[ωB97M-V/SMD//B3LYP-D4 with no outer waters] aqueous [WO2(C3H4O3)(OH)(H2O)]⁻, distorted octahedral, singlet, ligand bound by 1 alcohol O and 1 carboxyl O; ligand, in any protonation state: L-lactate: Wiberg bond order from W to the ligand's alcohol O = 0.73, Wiberg bond order from W to the ligand's carboxyl O = 0.35, lowest Wiberg bond order from W to oxo = 1.56, highest Wiberg bond order from W to oxo = 1.63, Wiberg bond order from W to hydroxide = 0.74, Wiberg bond order from W to water = 0.17